Computed values

* (112) TaBO4 surface (I41/amd, No. 141): r²SCAN specific surface energy 1.10 J m⁻²
* Zr5Mo (C2/m, No. 12), spin-orbit: if heavy: r²SCAN ω_log (r2SCAN, with any SOC correction) 12.8 meV, London magnetic penetration depth of the defect-free crystal (r2SCAN plus any SOC correction) 73 nm, intrinsic coherence length ξ0 25 nm, relative width of the superconducting gap distribution on the Fermi surface in r2SCAN, with any spin-orbit coupling correction 32 %, λ⟨ω²⟩ (r2SCAN, with any SOC correction) 204 meV²
* Ta3V5O20 (P1, No. 1): r2SCAN+U shear modulus G 36 GPa, E 90 GPa
* (101) KZnGaAs2 surface (Pnma, No. 62): r2SCAN+rVV10 (remark: may be polar) specific surface energy 0.66 J m⁻²